With BEEF-vdW, we obtain for the (100) surface plane of Pt3Au2Cu4 (space group C2/m) (d_slab = 8.0 Å) a work function Φ of 5.08 eV.